Computed values

- GaN (P63mc), F on N's site at the threading edge (a-type) dislocation, Burgers vector 1/3⟨11-20⟩, line along [0001], glide plane (1-100), core structure: 8 ring, one defect per 10.4 Å of line: HSE06 on r²SCAN geometries (remark: not checked against measurements) most stable charge state (at the core, Fermi level at mid-gap) 0.00 e, most stable charge state (in the bulk, Fermi level at mid-gap) 2 e, transition level above the bulk valence band (+2/+1, at the core) 1.34 eV, transition level above the bulk valence band (+1/0, at the core) 1.44 eV, transition level above the bulk valence band (0/-2, at the core) 2.22 eV, transition level above the bulk valence band (+2/0, in the bulk) 2.68 eV
- cobalt interstitial in amorphous La$_{2}$Hf$_{2}$O$_{7}$, ε$_{F}$ = E$_{g}$/2, referenced to the VBM: r²SCAN+rVV10 on r²SCAN geometries (remark: not checked against measurements; a learned potential made the glass) most stable charge state 2 e
- SiC (F-43m, #216), aluminum on the silicon sublattice at the Si-core 30° Shockley partial dislocation, Burgers vector 1/6⟨112⟩, line along ⟨110⟩, glide plane (111), core structure: glide set, with its core atoms paired along the line, one defect per 12.3 Å of line: HSE06 on r²SCAN geometries (remark: not checked against measurements) most stable charge state (at the core, Fermi level at mid-gap) 1 e, most stable charge state (in the bulk, Fermi level at mid-gap) -1 e, transition level above the bulk valence band (+1/-1, at the core) 1.39 eV
- Si (Fd-3m, #227), O substituting for Si at the interstitial-type Frank partial, Burgers vector 1/3⟨111⟩, line along ⟨110⟩, fault plane (111), core structure: 5/7 ring, with every atom fourfold, one defect per 15.4 Å of line: HSE06 on r²SCAN geometries (remark: not checked against measurements) most stable charge state (at the core, Fermi level at mid-gap) 0.00 e, most stable charge state (in the bulk, Fermi level at mid-gap) 0.00 e, transition level above the bulk valence band (0/-1, in the bulk) 0.81 eV
- AlAs (F-43m, #216), Cu interstitial at the Al-core 90° Shockley partial dislocation, Burgers vector 1/6⟨112⟩, line along ⟨110⟩, glide plane (111), core structure: glide set, with the double-period reconstruction, one defect per 16.1 Å of line: HSE06 on r²SCAN geometries (remark: not checked against measurements) most stable charge state (at the core, Fermi level at mid-gap) 1 e, most stable charge state (in the bulk, Fermi level at mid-gap) 1 e
- AlSb (F-43m, #216), Cd_Al substitutional defect at a 90° Shockley partial with Sb core, Burgers vector 1/6⟨112⟩, line along ⟨110⟩, glide plane (111), core structure: glide set, with the double-period reconstruction, one defect per 17.5 Å of line: HSE06 on r²SCAN geometries (remark: not checked against measurements) most stable charge state (at the core, Fermi level at mid-gap) -1 e, most stable charge state (in the bulk, Fermi level at mid-gap) -1 e
- rhodium interstitial in amorphous MgSiO$_{3}$, ε$_{F}$ = E$_{g}$/2, referenced to the VBM: HSE06 on r²SCAN geometries (remark: not checked against measurements; a learned potential made the glass) most stable charge state 1 e
- calcium interstitial in amorphous La$_{2}$Si$_{2}$O$_{7}$, ε$_{F}$ = E$_{g}$/2, referenced to the VBM: HSE06 on r²SCAN geometries (remark: not checked against measurements; a learned potential made the glass) most stable charge state 2 e
- GaAs (F-43m, #216), N substituting for As at an undissociated screw dislocation, Burgers vector 1/2⟨110⟩, line along ⟨110⟩, core structure: glide set, reconstructed with a double period, one defect per 16.0 Å of line: HSE06 on r²SCAN geometries (remark: not checked against measurements) most stable charge state (at the core, Fermi level at mid-gap) 0.00 e, most stable charge state (in the bulk, Fermi level at mid-gap) 0.00 e, transition level above the bulk valence band (+2/0, at the core) 0.28 eV, transition level above the bulk valence band (0/-2, at the core) 0.78 eV
- interstitial Ge atom in a-SiOₓ (x = 1.5), ε$_{F}$ = E$_{g}$/2, referenced to the VBM: r²SCAN (remark: not checked against measurements; the glass is a bond-switching model; no lower charge was tried) most stable charge state 0.00 e
- added Fe atom in organosilicate glass (SiCOH), methyl-to-silicon ratio 2:3, ε$_{F}$ = E$_{g}$/2, referenced to the VBM: r²SCAN (remark: not checked against measurements; the glass is a bond-switching model; a higher charge may be more stable) most stable charge state 1 e
- iridium interstitial in amorphous WO$_{3}$, ε$_{F}$ = E$_{g}$/2, referenced to the VBM: DD-PBE0 on r²SCAN geometries (remark: not checked against measurements; a learned potential made the glass) most stable charge state 3 e
- GaP (F-43m, #216), nickel on the gallium sublattice at the Ga-core 30° Shockley partial dislocation, Burgers vector 1/6⟨112⟩, line along ⟨110⟩, glide plane (111), core structure: glide set, with its core atoms paired along the line, one defect per 15.4 Å of line: HSE06 on r²SCAN geometries (remark: not checked against measurements) most stable charge state (at the core, Fermi level at mid-gap) 0.00 e, most stable charge state (in the bulk, Fermi level at mid-gap) -1 e, transition level above the bulk valence band (+2/0, at the core) 0.74 eV, transition level above the bulk valence band (0/-1, at the core) 1.61 eV, transition level above the bulk valence band (0/-1, in the bulk) 0.38 eV, transition level above the bulk valence band (-1/-2, in the bulk) 1.64 eV